[OFR2] ordered Sn0.25Si0.75 (No. 115), neutral antisite tin on the silicon sublattice (site 3 of 5), 24-atom host supercell, Sn-rich regime (remark: doubtful: it includes the strain energy of another functional's geometry): defect formation energy = 0.37 eV